DFT results

Within r2SCAN+rVV10, MoF6 adsorbed on a full inhibitor layer of acetic acid (bound by AcOH → C2H3O2* + ½ H2; 5.6 per nm²) on TiN(100) (clean surface) (1.78 nm² of surface per supercell) (remark: the adsorbed precursor is ionized, so this holds only at about one per cell) is found to have a minimum F(molecule)–H(inhibitor) distance of 2.29 Å, a height of the precursor Mo atom above the topmost heavy atom of the undisturbed layer of 2.4 Å and an adsorbate net charge from Bader analysis of -0.88 e.